Calculated properties

r2SCAN meta-GGA gives tetragonal HfPtAl5 in #123 an interband ε2 (3 eV) of 14 and an interband ε2 (5 eV) of 9.8.
r2SCAN meta-GGA predicts that LaNiPdGe2 in I-4m2 has an interband ε2 (0.5 eV) of 52, an interband ε2 (0.75 eV) of 26, an interband ε2 (1 eV) of 19, an interband ε2 (1.25 eV) of 12, an interband ε2 (1.5 eV) of 11 and an interband ε2 (2 eV) of 12.